First-principles data

Formula & Symmetry & Case & Theory & Density-of-states mass of the holes in HSE06 [mₑ] \\
\hline
BaCu2SiTe4 & P3121 & carriers: holes & HSE06 with spin-orbit coupling where it matters, at 300 K & 0.43 \\